| Formula | Space group | Theory | Magnetic moment [μB per atom] |
|---|---|---|---|
| FeMnLa2O6 | Fm-3m | PBE+U | 0.84 |